a photodiode's simulation (drift-diffusion, with HSE06's gap and AMSET on r2SCAN's bands) gives monoclinic HfMo₂O₈ (space group C2/c, #15) a PD bandwidth of 0.94 GHz, a bandwidth × quantum efficiency of 0.94 GHz, a saturation photocurrent density of 101.3 A/cm² and a QE at 248 nm of 100 %.

Boltzmann equation in r2SCAN+rVV10 gives Cd1 Ge2 Mg1 P4 (space group I4̄, #82) a r2SCAN BTE coherent share of κ_lat at room temperature of 1.00 %, a ratio of largest to smallest principal lattice thermal conductivity at room temperature from the phonon Boltzmann equation at the r²SCAN level of 1.08, a r2SCAN BTE phonon thermal conductivity κph in the direction of poorest heat conduction at room temperature of 12.83 W/(m·K), an average frequency-normalised phonon linewidth at room temperature (Boltzmann transport, r2SCAN) of 0.70 % and a r2SCAN BTE lattice thermal conductivity at room temperature, averaged over x, y and z of 13.55 W/(m·K).